DFT results

Calculations on Hf5ZrGa2N2 in Cm with PBE yield a volume of 16.8 Å3/atom.
With LDA, we obtain for a (110)-oriented surface of ZrTi2N3 in I4/mmm (8.8 Å thick layer) a WF of 2.96 eV.
Calculations on CoIrSi2 in Pmn2_1 with MACE-MPA-0 (machine-learned potential) (remark: doubtful: it relaxed to a cell whose proportions differ from the given one's by over 8%) yield a volume of 13.2 Å3/atom.
Calculations on a tantalum-on-tungsten substitution (site 3 of 3) in W3MoSSe7 in P3m1 (1 in every 9 substituted) with PBE+D3(BJ) yield a lattice parameter a of 3.277 Å, a cell length c of 25.29 Å, a ⟨dNN⟩ (dopant site, 6-fold coordination) of 2.562 Å and a relative change in volume per atom of 0.441 %.